Q: What does r2SCAN give for a (110)-oriented BaPdS2 surface (#63)?
A: The surface energy is 0.40 J/m2.

Q: What does r2SCAN give for ZrNb2B4 (#71)?
A: The calculated band gap is 0.00 eV.

Q: What does HSE06 give for Sb2AsS2 (#12)?
A: The calculated least direct gap is 0.85 eV and the calculated band gap with spin-orbit coupling is 0.60 eV.

Q: What does r2SCAN+rVV10 give for Cs4InI5 (I4)?
A: The formation energy is -1.49 eV/atom.

Q: What does PBEsol give for WCo (#194)?
A: The density is 15.83 g/cm³, the energy above competing phases is 47 meV/atom and the states at Fermi level is 0.88 per eV per atom.

Q: What does r2SCAN give for MoPd3 (#166)?
A: The volume is 15.0 Å³/atom.

Task: estimate the PBE0 result for FeAl31O48 (#146) (remark: the magnetic order is undecided).
Answer: net magnetic moment 0.06 μB/atom

Task: estimate the r2SCAN result for a nitrogen self-interstitial in ScHf3N4 (#221).
Answer: volume that one added N atom takes up 13.5 Å³ and change of the cell's net moment with one N atom added 0.00 μB

Task: estimate the r2SCAN result for Cd4ZnS5 (#160) (gap: HSE06, wavelength: 589, thickness: 500).
Answer: calculated Kane energy of the transition across the least direct gap 5.13 eV

Q: What does the study of doping limits (r2SCAN, against HSE06's band edges) give for AgZn2InTe4 (#121)?
A: The n-type doping limit below the conduction-band bottom is 0.39 eV and the p-type doping limit above the valence-band top is 0.21 eV.

Task: estimate the r2SCAN result for Y4InS2 (#63).
Answer: net magnetic moment 0.00 μB/atom

Q: What does the study of adsorption in HSE06+D4 (starting from r2SCAN's structures) give for the (11-23) surface of Ti3N2 (R-3c)?
A: The adsorption energy of H by HSE06+D4 is -1.35 eV.

Task: estimate the r2SCAN+rVV10 result for Sr2PdGa (#38).
Answer: net magnetic moment 0.00 μB/atom

Task: estimate the r2SCAN result for Zr27Ti26C54Se (#2) (NSP calculation).
Answer: formation energy -0.85 eV/atom

Task: estimate the r2SCAN+rVV10 result for Hf2TiO6 (Pbcn).
Answer: net magnetic moment 0.00 μB/atom

Task: estimate the r2SCAN result for Hf7TiO16 (P2).
Answer: bulk modulus 191 GPa

Q: What does G0W0@r2SCAN give for Ba4SnS5 (#166)?
A: The calculated band gap by G0W0 is 2.39 eV.

Q: What does r2SCAN give for Sc2NiGa8 (#123)?
A: The formation energy is -0.48 eV/atom.

Task: estimate the r2SCAN result for a (010)-oriented Cu8Ga7SbO16 surface (#1) (remark: perhaps lowered by a distortion).
Answer: surface energy 0.71 J/m2

Q: What does HSE06 give for Sc2V4O9 (P-3c1)?
A: The calculated least direct gap is 2.51 eV.

Task: estimate the r2SCAN result for La2MgCo2 (Cmmm).
Answer: density 5.65 g/cm³, energy above competing phases 55 meV/atom, cohesive energy 3.84 eV/atom and states at Fermi level 0.56 per eV per atom

Task: estimate the HSE06 result for Ga4SiC4 (#186).
Answer: calculated band gap 1.68 eV

Q: What does r2SCAN give for SrRuO4 (#88)?
A: The volume is 14.6 Å³/atom.

Task: estimate the r2SCAN result for Pt2ZnIn2 (P-3m1).
Answer: formation energy -0.59 eV/atom